{"compound": "bare tungsten(110)", "system": "ZrCl4 adsorbed on a full inhibitor layer of butanethiol (bound by BuSH → C4H9* + S* + ½ H2; 2.7 per nm²), less one molecule per cell,, surface cell area 1.48 nm², p = 10 Pa", "method": "transition-state theory on rev-vdW-DF2//r²SCAN+rVV10", "remark": "not checked against measurements; with estimated vibrations", "log10 of the equilibrium fractional coverage by the intact molecule, ignoring reactions (250 °C)": 0.0}
{"compound": "α-cristobalite SiO2(101) slab bearing 4.9 single silanols (≡Si-OH) per square nanometer of surface", "system": "band of the torsion of OH bonded to Si (2 modes per cell) at the reacting site before the step Hf-O-H* + ZrCl4 → Hf-O-ZrCl3* + HCl (earlier: HfCl4 binds at O-H and loses Cl as HCl, then H2O replaces the grafted group's Cl with OH, releasing HCl (three times)), 1.6 nm² supercell", "method": "r²SCAN+rVV10", "share of the named motion in the band [%]": 53}